Q: What does r2SCAN meta-GGA give for tetragonal TiTaPt2 (P4/mmm, No. 123)?
A: The interband ε2 (0.5 eV) is 31, the interband ε2 (0.75 eV) is 21, the interband ε2 (1 eV) is 25, the interband ε2 (1.25 eV) is 36, the interband ε2 (1.5 eV) is 33 and the interband ε2 (2 eV) is 23.

Task: estimate the r2SCAN meta-GGA result for cubic PrPd3S4 (Pm-3n, No. 223).
Answer: interband ε2 (0.5 eV) 23, interband ε2 (0.75 eV) 6.8, interband ε2 (1 eV) 3.1, interband ε2 (1.25 eV) 5.4, interband ε2 (1.5 eV) 6.4 and interband ε2 (2 eV) 14

Q: What does r2SCAN meta-GGA give for tetragonal Ni6ZnGa (P4/mmm, No. 123)?
A: The interband ε2 (0.5 eV) is 38, the interband ε2 (0.75 eV) is 66, the interband ε2 (1 eV) is 64, the interband ε2 (1.25 eV) is 44, the interband ε2 (1.5 eV) is 37 and the interband ε2 (2 eV) is 22.

Q: What does r2SCAN meta-GGA give for Cu4Au3Zn (Immm)?
A: The interband ε2 (0.5 eV) is 86, the interband ε2 (0.75 eV) is 42, the interband ε2 (1 eV) is 38, the interband ε2 (1.25 eV) is 14, the interband ε2 (1.5 eV) is 7.0 and the interband ε2 (2 eV) is 6.6.

Task: estimate the r2SCAN meta-GGA result for orthorhombic LuAlSi (Cmcm, No. 63).
Answer: interband ε2 (0.5 eV) 18, interband ε2 (0.75 eV) 19, interband ε2 (1 eV) 29, interband ε2 (1.25 eV) 27, interband ε2 (1.5 eV) 25 and interband ε2 (2 eV) 25

Q: What does r2SCAN meta-GGA give for monoclinic CoNi3Ge4 (Pm, No. 6)?
A: The interband ε2 (0.5 eV) is 30, the interband ε2 (0.75 eV) is 20, the interband ε2 (1 eV) is 22, the interband ε2 (1.25 eV) is 24, the interband ε2 (1.5 eV) is 26 and the interband ε2 (2 eV) is 23.

Task: estimate the r2SCAN meta-GGA result for cubic RhIr7 (Fm-3m, No. 225).
Answer: interband ε2 (0.5 eV) 69, interband ε2 (0.75 eV) 61, interband ε2 (1 eV) 46, interband ε2 (1.25 eV) 39, interband ε2 (1.5 eV) 35 and interband ε2 (2 eV) 35

Q: What does r2SCAN meta-GGA give for cubic YTiIr2 (Fm-3m, No. 225)?
A: The interband ε2 (3 eV) is 15 and the interband ε2 (5 eV) is 9.4.

Task: estimate the r2SCAN meta-GGA result for cubic YCuAgAl (F-43m, No. 216).
Answer: interband ε2 (3 eV) 11 and interband ε2 (5 eV) 7.4

Task: estimate the r2SCAN meta-GGA result for HfTiMoNi (F-43m).
Answer: interband ε2 (0.5 eV) 90, interband ε2 (0.75 eV) 72, interband ε2 (1 eV) 72, interband ε2 (1.25 eV) 48, interband ε2 (1.5 eV) 36 and interband ε2 (2 eV) 23

Q: What does r2SCAN meta-GGA give for tetragonal Sc2AuZn2 (I4mm, No. 107)?
A: The interband ε2 (3 eV) is 16 and the interband ε2 (5 eV) is 7.5.

Task: estimate the r2SCAN meta-GGA result for TiMo2B2 (P4/mbm).
Answer: interband ε2 (0.5 eV) 52, interband ε2 (0.75 eV) 58, interband ε2 (1 eV) 48, interband ε2 (1.25 eV) 33, interband ε2 (1.5 eV) 29 and interband ε2 (2 eV) 30

Q: What does r2SCAN meta-GGA give for V3Cu2N (P4132)?
A: The interband ε2 (3 eV) is 14 and the interband ε2 (5 eV) is 9.7.

Q: What does r2SCAN meta-GGA give for tetragonal ErZnSn2 (P4/nmm, No. 129)?
A: The interband ε2 (3 eV) is 20 and the interband ε2 (5 eV) is 7.1.

Q: What does r2SCAN meta-GGA give for tetragonal Cs2KPa2O7 (I4/mmm, No. 139)?
A: The interband ε2 (0.5 eV) is 10, the interband ε2 (0.75 eV) is 7.2, the interband ε2 (1 eV) is 2.1, the interband ε2 (1.25 eV) is 0.87, the interband ε2 (1.5 eV) is 1.1 and the interband ε2 (2 eV) is 0.89.

Task: estimate the r2SCAN meta-GGA result for hexagonal Sc3IrGa2Al3 (P-62m, No. 189).
Answer: interband ε2 (0.5 eV) 48, interband ε2 (0.75 eV) 34, interband ε2 (1 eV) 28, interband ε2 (1.25 eV) 22, interband ε2 (1.5 eV) 19 and interband ε2 (2 eV) 26